* Cl⁻ production by DEA to gas-phase MoF2Cl3 with MoF2Cl2 as the neutral fragment: ωB97M-V//ωB97X-D3(BJ) (remark: not checked against measurements) thermochemical threshold energy at 0 K -1.43 eV
* gas-phase electron-impact dissociative ionization ZrF3(NH2) + e⁻ → NH2⁺ + ZrF3 + 2e⁻: PBE0-D3(BJ)//ωB97X-D3(BJ) (remark: not checked against measurements) thermochemical threshold energy at 0 K 15.35 eV
* electron-impact fragmentation of SiFBr2 gas into the cation SiBr2⁺ and the atomic anion F⁻: CCSD(T)//ωB97X-D3(BJ) (remark: not checked against measurements) thermochemical threshold energy at 0 K 10.55 eV
* gas-phase negative ion formation via e⁻ + FeCl(CO)3 → Fe(CO)3⁻ + Cl: r2SCAN-D4//ωB97X-D3(BJ) (remark: not checked against measurements; a ground state's spin is unsure) thermochemical threshold energy at 0 K 1.53 eV
* gas-phase electron–SnFBr3 collision process yielding the SnBr3⁺ fragment ion, a neutral F atom and 2 free electrons: B2GP-PLYP-D3(BJ)//ωB97X-D3(BJ) (remark: not checked against measurements) thermochemical threshold energy at 0 K 12.69 eV
* electron-impact fragmentation of SiH2(OH) gas into the cation SiH(OH)⁺ and the atomic anion H⁻: r2SCAN-D4//ωB97X-D3(BJ) (remark: not checked against measurements) thermochemical threshold energy at 0 K 10.40 eV
* gas-phase dissociative ionization e⁻ + ZnCp → Zn⁺ + Cp + 2 e⁻: ωB97M-V//ωB97X-D3(BJ) (remark: not checked against measurements) thermochemical threshold energy at 0 K 10.08 eV
* gas-phase dissociative electron attachment e⁻ + nPrSH → CH2CH2SH⁻ (as loosely held pieces) + CH3, parent molecule: 1-propanethiol: PBE0-D3(BJ)//ωB97X-D3(BJ) (remark: not checked against measurements) thermochemical threshold energy at 0 K 1.86 eV
* the gas-phase dissociative ionization e⁻ + SiHF3 → SiHF2⁺ + F + 2 e⁻: B2GP-PLYP-D3(BJ)//ωB97X-D3(BJ) (remark: not checked against measurements) thermochemical threshold energy at 0 K 15.30 eV
* gas-phase dissociative electron attachment e⁻ + GeMeCl2 → GeCl2⁻ + CH3: B2GP-PLYP-D3(BJ)//ωB97X-D3(BJ) (remark: not checked against measurements) thermochemical threshold energy at 0 K -0.18 eV
* the gas-phase dissociative ionization e⁻ + Ga(allyl)2 → Ga(allyl) + allyl⁺ + 2 e⁻: r2SCAN-D4//ωB97X-D3(BJ) (remark: not checked against measurements) thermochemical threshold energy at 0 K 8.82 eV
* the gas-phase dissociative ionization e⁻ + Zr(SiH3)Cl3 → ZrCl3⁺ + SiH3 + 2 e⁻: PBE0-D3(BJ)//ωB97X-D3(BJ) (remark: not checked against measurements) thermochemical threshold energy at 0 K 10.13 eV
* the gas-phase dissociative electron attachment e⁻ + SeO2Br → SeOBr + O⁻: ωB97M-V//ωB97X-D3(BJ) (remark: not checked against measurements) thermochemical threshold energy at 0 K 0.88 eV
* gas-phase dissociative electron attachment e⁻ + ZrCl(NMe2) → Zr(NMe2)⁻ + Cl: PBE0-D3(BJ)//ωB97X-D3(BJ) (remark: not checked against measurements; a ground state's spin is unsure) thermochemical threshold energy at 0 K 4.85 eV
* I⁻ production by DEA to gas-phase YI2(OH) with YI(OH) as the neutral fragment: r2SCAN-D4//ωB97X-D3(BJ) (remark: not checked against measurements) thermochemical threshold energy at 0 K 0.92 eV
* the gas-phase dissociative ionization e⁻ + GaH2(NH3) → GaH2 + NH3⁺ + 2 e⁻: B2GP-PLYP-D3(BJ)//ωB97X-D3(BJ) (remark: not checked against measurements) thermochemical threshold energy at 0 K 10.75 eV
* the gas-phase dissociative electron attachment e⁻ + Ir(acac)(cod) → Ir(cod) + acac⁻, acac: acetylacetonato, cod: 1,5-cyclooctadiene: PBE0-D3(BJ)//ωB97X-D3(BJ) (remark: not checked against measurements) thermochemical threshold energy at 0 K 2.36 eV
* gas-phase dissociative electron attachment e⁻ + Hf(OEt)4 → Hf(OEt)3⁻ + OEt: B2GP-PLYP-D3(BJ)//ωB97X-D3(BJ) (remark: not checked against measurements; a structure keeps a stray imaginary mode) thermochemical threshold energy at 0 K 4.81 eV
* gas-phase electron–SbF5 collision process yielding the SbF4⁺ fragment ion, a neutral F atom and 2 free electrons: CCSD(T)//ωB97X-D3(BJ) (remark: not checked against measurements) thermochemical threshold energy at 0 K 14.14 eV
* gas-phase dissociative ionization e⁻ + NC4H8 → C4H7N (SMILES C1=NCCC1) + H⁺ + 2 e⁻, parent molecule: the neutral radical of the pyrrolidino ligand: PBE0-D3(BJ)//ωB97X-D3(BJ) (remark: not checked against measurements) thermochemical threshold energy at 0 K 15.01 eV
* reaction ZnCl(OH)(g) + e⁻ → ZnCl⁺(g) + OH(g) + 2e⁻: r2SCAN-D4//ωB97X-D3(BJ) (remark: not checked against measurements) thermochemical threshold energy at 0 K 13.15 eV
* the gas-phase dissociative electron attachment e⁻ + W(CO)3(PH3) → W(CO)3⁻ + PH3: ωB97M-V//ωB97X-D3(BJ) (remark: not checked against measurements) thermochemical threshold energy at 0 K -0.16 eV
* the gas-phase dissociative electron attachment e⁻ + SO2Br2 → SOBr2 + O⁻: r2SCAN-D4//ωB97X-D3(BJ) (remark: not checked against measurements) thermochemical threshold energy at 0 K 2.54 eV
* the gas-phase dissociative electron attachment e⁻ + PhCOOH → Ph⁻ + HOCO, parent molecule: benzoic acid: CCSD(T)//ωB97X-D3(BJ) (remark: not checked against measurements) thermochemical threshold energy at 0 K 3.53 eV